First-principles data

r2SCAN meta-GGA predicts that the (100) surface of Al3O3N in Pnma (ending in half a plane of AlON over Al2O2, AlON and Al2O2) has a position of filled surface states above the valence band edge of 1.19 eV, a depth of empty surface states below the conduction band minimum of 1.30 eV and an isotropic part of the surface stress tensor (positive for tension) of -1.2 N/m.